DFT results

Within DFT-HSE06, interstitial indium near the interface between amorphous Al2O3 and the underlying amorphous InGaZn4O7 (a-InGaZn4O7, 1.6 Å from interface 2, bonding 5 O (charge +3) / 4 O + 1 Zn (charge +1)) (remark: one site in one model; the defect moves or rebonds away from this site) is found to have a total spin moment in charge state +2 of 1 μB, a shortest bond length of the In atom, to O, charge state +2 of 2.084 Å, a Q(In) from IAO analysis, charge state +2 of 0.88 e and a peak single-atom spin from Hirshfeld population analysis, on In, in the +2 charge state of 0.27 μB.